HISS predicts that a Ti substitutional on Hf (Ti_Hf) in monoclinic HfO₂ in P2₁/c, monoclinic (spin state with total moment 1 μB for defect charge +1 and 0 μB for defect charge 0) (remark: such values missed their lab check) has an effective vibrational energy ħΩ of the charge +1 state along the +1/0 configuration coordinate of 32 meV, a lattice relaxation energy in charge state 0, starting from the relaxed structure of charge state +1 of 1.51 eV, a Huang–Rhys factor S for relaxation in charge state 0 from the geometry of charge state +1 of 40, an effective vibrational energy ħΩ of the charge 0 state along the +1/0 configuration coordinate of 33 meV and an emission linewidth at 0 K for electron capture by the +1 charge state of 0.58 eV.
DD-r2SCAN predicts that a Co substitutional on Ga (Co_Ga) in InGaZnO₄ in P2/m, monoclinic (ordered cation arrangement, net magnetization 3 μB (q = +1), 4 μB (q = 0)) (remark: the spin is unsure; such values missed their lab check) has an effective vibrational energy ħΩ of the charge +1 state along the +1/0 configuration coordinate of 38 meV, a lattice relaxation energy in charge state 0, starting from the relaxed structure of charge state +1 of 1.00 eV, a Huang–Rhys factor S for relaxation in charge state 0 from the geometry of charge state +1 of 22, an effective vibrational energy ħΩ of the charge 0 state along the +1/0 configuration coordinate of 41 meV and an emission linewidth at 0 K for electron capture by the +1 charge state of 0.55 eV.
HSE06 hybrid DFT predicts that a Li substitutional on Ga (Li_Ga) in GaN (spin state with total moment 3 μB for defect charge +1 and 2 μB for defect charge 0) (remark: the same atoms are lower as another defect; the spin is unsure; such values missed their lab check) has an effective vibrational energy ħΩ of the charge +1 state along the +1/0 configuration coordinate of 32 meV, a lattice relaxation energy in charge state 0, starting from the relaxed structure of charge state +1 of 0.51 eV, a Huang–Rhys factor S for relaxation in charge state 0 from the geometry of charge state +1 of 11, an effective vibrational energy ħΩ of the charge 0 state along the +1/0 configuration coordinate of 39 meV and an emission linewidth at 0 K for electron capture by the +1 charge state of 0.29 eV.
HISS gives interstitial C in beta-Si3N4 in P63/m (net spin 1 μB at charge +1 and 2 μB at charge 0, in a metastable form at charge +1) (remark: one vibration describes it poorly; such values missed their lab check) an effective vibrational energy ħΩ of the charge +1 state along the +1/0 configuration coordinate of 100 meV, a Huang–Rhys factor S for relaxation in charge state 0 from the geometry of charge state +1 of 35 and an effective vibrational energy ħΩ of the charge 0 state along the +1/0 configuration coordinate of 77 meV.